[r²SCAN] wurtzite InN: shear modulus = 57 GPa, Young's modulus of elasticity = 150 GPa
[r²SCAN] Ni4BeZn3 (space group P4/mmm): calculated band gap = 0.0 eV
[r²SCAN] L21 Ru2NbAl: shear modulus = 135 GPa, Young's modulus of elasticity = 342 GPa
[r²SCAN+rVV10] monoclinic InSbTe3 (space group P2_1/m), temperature: 300: fractional four-phonon contribution to the inverse lifetime of heat-carrying phonons at 300 K from Boltzmann transport theory at the r2SCAN level = 6.5 %, mean free path above which phonons carry half of the heat at 300 K (Boltzmann transport, r²SCAN) = 30.7 nm
[DD-RSH-CAM with spin-orbit coupling] cubic Zn4SeS3 (space group P-43m): calculated DD-RSH-CAM minimum direct gap minus fundamental gap = 0.00 eV
[Meep, on r²SCAN+U with the gap of VASP's G0W0@r²SCAN] inverse trirutile Cr2WO6 (space group P4_2/mnm), gap: G0W0, wavelength: 365, period: 100, width: 30, height: 150: extinction ratio of the wire-grid polariser at a wavelength of 365 nm = 11.5 dB, pass-axis transmittance of the wire grid at 365 nm = 78 %
[r²SCAN+rVV10] orthorhombic TlEr3Te2 (space group Immm), (103) face: surface energy = 0.8 J m-2
[r²SCAN+rVV10] tetragonal ZrGe2O6 (space group P4_2/mnm): bulk modulus B0 = 238 GPa
[r²SCAN] monoclinic LaSiTe3 (space group P2_1/c), (10-2) face: surface energy = 0.3 J m-2
[r²SCAN] orthorhombic Na2Ga2Ge (space group Cmcm), (010) face: electron work function = 2.8 eV
[r²SCAN] hexagonal SrHf3N4 (space group P6_3/mmc): spin polarization of the current (negative for minority spin) = 0.00 %, minimum plasma frequency over all directions = 3.98 eV, plasma frequency maximized over polarization directions = 4.90 eV, ρ × λ = 17.1 10⁻¹⁶ Ω m², ρλ figure of merit along the optimum axis = 14.9 10⁻¹⁶ Ω m², ρ × λ (worst-case axis) = 24.5 10⁻¹⁶ Ω m²
[r²SCAN] tetragonal Ti5Ru (space group P4/mmm): shear modulus = 61 GPa, Young's modulus of elasticity = 159 GPa